DFT results

crystal & space group & system & theory & remark & result \\
\hline
CuNi$_{2}$Sb & - & (110)-oriented slab, about 10 Å thick, with Ag for the outermost Cu & DFT-PBEsol & - & mean NN distance 2.498 Å; separation of the outermost nuclei along the surface normal 8.987 Å; nearest-neighbour distance from a substitution site to the rest of the slab 2.709 Å \\
Zr2TaSe6 & R-3 & sheet, 1 layer & r²SCAN+D3(BJ) & - & mean NN distance 2.624 Å; separation of the outermost nuclei along the surface normal 3.196 Å; lattice parameter a 6.377 Å \\
AlCo$_{2}$Ti$_{3}$ & P4/mmm & (110) surface plane, 6.0 Å film & DFT-PBEsol & - & mean NN distance 2.479 Å; extent of the slab's atomic coordinates along the surface normal 4.430 Å; shortest interatomic contact 2.352 Å \\
Ag$_{5}$La$_{4}$Sr & P4/mmm & (110) surface plane, 10.7 Å film & DFT-r2SCAN & - & mean NN distance 3.133 Å; extent of the slab's atomic coordinates along the surface normal 8.461 Å; shortest interatomic contact 3.086 Å \\
Fe$_{2}$NbTi$_{3}$ & P4/mmm & (110) surface plane, 8.3 Å film & DFT-r2SCAN & - & mean NN distance 2.486 Å; extent of the slab's atomic coordinates along the surface normal 6.362 Å; shortest interatomic contact 2.330 Å \\
AgSbS & Pnma & (100) surface plane, 6.2 Å film & DFT-HSE06 & - & mean NN distance 2.434 Å; extent of the slab's atomic coordinates along the surface normal 4.256 Å; shortest interatomic contact 2.405 Å \\
CuPdCa$_{3}$ & P2$_{1}$/m & (010) surface plane, 6.3 Å film & DFT-r2SCAN & - & mean NN distance 2.765 Å; extent of the slab's atomic coordinates along the surface normal 6.022 Å; shortest interatomic contact 2.381 Å \\
GaPdO$_{2}$ & R$\bar{3}$m & (10$\bar{1}$0) surface plane, 8.4 Å film & DFT-r2SCAN & - & mean NN distance 1.939 Å; extent of the slab's atomic coordinates along the surface normal 7.681 Å; shortest interatomic contact 1.851 Å \\
CrMnIrSi & - & (110) film, about 8 Å thick, with Nb for the outermost Cr & DFT-PBEsol & doubtful & mean NN distance 2.479 Å; separation of the outermost nuclei along the surface normal 6.502 Å; nearest-neighbour distance from a substitution site to the rest of the slab 2.583 Å \\
Os$_{2}$U & P6$_{3}$/mmc & (10$\bar{1}$0) surface plane, 4.7 Å film & DFT-r2SCAN & - & mean NN distance 2.467 Å; extent of the slab's atomic coordinates along the surface normal 3.135 Å; shortest interatomic contact 2.380 Å \\
AlMgB$_{4}$ & P6/mmm & (11$\bar{2}$0) surface plane, 6.1 Å film & DFT-r2SCAN & - & mean NN distance 1.900 Å; extent of the slab's atomic coordinates along the surface normal 4.829 Å; shortest interatomic contact 1.616 Å \\
RuTaZr & I4mm & (100) surface plane, 11.1 Å film & DFT-r2SCAN & - & mean NN distance 2.665 Å; extent of the slab's atomic coordinates along the surface normal 9.771 Å; shortest interatomic contact 2.496 Å \\
Mn2FePtNi2 & P4mm & (110) surface, 3.8 Å film & DFT-r2SCAN & - & mean NN distance 2.420 Å; extent of the slab's atomic coordinates along the surface normal 2.333 Å; shortest interatomic contact 2.328 Å \\
CoTi & - & (001)-oriented slab, about 8 Å thick, with Ir for the outermost Co & DFT-PBEsol & - & mean NN distance 2.464 Å; separation of the outermost nuclei along the surface normal 6.450 Å; nearest-neighbour distance from a substitution site to the rest of the slab 2.441 Å \\
IrB$_{3}$ & P6$_{3}$/mmc & (11$\bar{2}$0) surface plane, 5.8 Å film & DFT-r2SCAN & - & mean NN distance 1.800 Å; extent of the slab's atomic coordinates along the surface normal 4.461 Å; shortest interatomic contact 1.621 Å \\
rutile VO$_{2}$ & P4$_{2}$/mnm & (001) surface plane, 5.6 Å film & DFT-r2SCAN & - & mean NN distance 1.777 Å; extent of the slab's atomic coordinates along the surface normal 4.406 Å; shortest interatomic contact 1.753 Å \\